Ru (space group Fm-3m), uniaxial tension along [100] superimposed on a constant hydrostatic pressure of 8 GPa, other stress components relaxed, stress and strain relative to the hydrostatic state | DFT (PBEsol) (remark: past the first instability in r2SCAN) | true tensile stress (at 10% tensile strain): 35.2 GPa | true tensile stress (at 12.5% tensile strain): 42.3 GPa | true tensile stress (at 15% tensile strain): 48.2 GPa | true tensile stress (at 17.5% tensile strain): 52.5 GPa | true tensile stress (at 20% tensile strain): 55.4 GPa | true tensile stress (at 22.5% tensile strain): 56.7 GPa